Calculated properties

Compound; Case; Functional; Remark; Ga 2p3/2 binding energy (referenced to the vacuum level of the adsorbate-free surface, calibrated to one measured line) [eV]
clean GaN(101̄0) surface; "surface Ga atom (bonded to 3 N, and to Cl of the adsorbate; 0.1 Å below the adsorbate-free surface's top heavy atom; one of 2 alike) beside intact adsorbed ZrCl4, coverage 1.01 per nm²"; PBEsol ΔSCF on r²SCAN+rVV10 geometries; "its lab check passed, but had no case like this; its calibration, in a metal, may not carry over"; 1122.41